Computed values

* YN [Fm-3m], on the lattice of InN: PET-OMat-S (machine-learned potential) bulk modulus 244 GPa
* ordered Ge1.5Si1.5N4 [C2]: GGA-PBEsol static dielectric constant 10.7
* w-BN [P63mc]: PET-MAD-S 1.6 (machine-learned potential) shear modulus (Hill average) 376.9 GPa, Young's modulus (Hill average) 840.9 GPa, elastic constant C11 915.5 GPa, elastic constant C12 126.3 GPa, elastic constant C13 43.73 GPa, elastic constant C33 1022 GPa; vs lab value: BN (cubic, F-43m): shear modulus 405 GPa (polycrystal, 298 K, binderless sintered, grain size 2-12 um); BN (phase not stated): Young's modulus 82.7 GPa (ceramic, 294 K, 0 to 5% porosity)
* As3Sb [Pm]: PET-OMAD-S+D3(BJ) (machine-learned potential) lowest optical phonon at the zone centre (negative if imaginary) 74.86 cm⁻¹
* TiMo [Cmmm]: r²SCAN density of states within about 0.2 eV of the Fermi level 1.122 states/eV per atom, mean Fermi velocity 4.601 10⁵ m/s, energy relative to the Pmm2 structure 7.04 meV/atom
* Sb2AsPS8, sheet: GGA-PBEsol hole mass (harmonic mean over directions) 0.232 m_e
* TiV2NbO8 [Cmm2]: GGA-PBE volume 10.7 Å³ per atom
* Ti5Nb [Pmm2]: GGA-PBEsol longest distance from Ti to its first shell of neighbours 3.016 Å